Q: What does DFT-r2SCAN give for GaIrTi$_6$ (Pm$\bar{3}$)?
A: The average volume per atom is 16.0 Å3/atom.